DFT results

According to r²SCAN + one-dimensional multiphonon theory with HSE06 coupling, the cobalt interstitial in monoclinic HfO2 (spin state with total moment 2 μB for defect charge +1 and 1 μB for defect charge 0, metastable form of the defect at charge 0) (remark: near or past the s-wave limit, so it only shows fast capture; such values missed their lab check badly, and real capture can be far faster) has a direct multiphonon capture cross-section at 300 K (electron capture at charge +1) of 4.9e-13 cm².
At the DD-r²SCAN + one-dimensional multiphonon theory with HSE06 coupling level, Ni on Si's site in 3C-SiC (F-43m) (net spin 1 μB at charge +1 and 2 μB at charge 0) (remark: from an extrapolated curve; such values missed their lab check badly, and real capture can be far faster) shows a direct multiphonon capture cross-section at 300 K (hole capture at charge 0) of 2.3e-16 cm².
According to DD-r²SCAN + one-dimensional multiphonon theory with HSE06 coupling, the complex formed by a vacancy and a substitutional bismuth impurity in diamond cubic Si (Fd-3m, No. 227) (total spin moment of 1 μB in the 0 charge state and 2 μB in the -1 charge state) (remark: the spin is unsure; may be a broken-symmetry spin state; other routes probably dominate; such values missed their lab check badly, and real capture can be far faster) has a direct multiphonon capture cross-section at 300 K (electron capture at charge 0) of 7.5e-18 cm².
According to DD-r²SCAN + one-dimensional multiphonon theory with HSE06 coupling, rhenium incorporated on the gallium sublattice in wurtzite GaN (P63mc, No. 186) (total spin moment of 1 μB in the +3 charge state and 2 μB in the +2 charge state) (remark: other routes probably dominate; the repulsion is overstated; such values missed their lab check badly, and real capture can be far faster) has a direct multiphonon capture cross-section at 300 K (hole capture at charge +2) of 2.2e-22 cm².
At the DD-r²SCAN + one-dimensional multiphonon theory with HSE06 coupling level, manganese incorporated on the gallium sublattice in InGaZnO4 (P2/m, No. 10) (ordered cation arrangement, net magnetization 2 μB (q = +2), 3 μB (q = +1)) (remark: such values missed their lab check badly, and real capture can be far faster) shows a direct multiphonon capture cross-section at 300 K (hole capture at charge +1) of 6.9e-20 cm².
At the r²SCAN + one-dimensional multiphonon theory with HSE06 coupling level, mercury incorporated on the silicon sublattice in beta-Si3N4 (total spin moment of 2 μB in the 0 charge state and 1 μB in the -1 charge state) (remark: the carrier changes its orbital on the way; a real capture probably passes through an excited state; from an extrapolated curve; near or past the s-wave limit, so it only shows fast capture; depends on where the coupling is taken; such values missed their lab check badly, and real capture can be far faster) shows a direct multiphonon capture cross-section at 300 K (hole capture at charge -1) of 2.6e-13 cm².
At the HISS + one-dimensional multiphonon theory with HSE06 coupling level, bismuth incorporated on the silicon sublattice in α-quartz SiO2 (total spin moment of 0 μB in the +1 charge state and 1 μB in the 0 charge state) (remark: such values missed their lab check badly, and real capture can be far faster) shows a direct multiphonon capture cross-section at 300 K (hole capture at charge 0) of 3.3e-18 cm².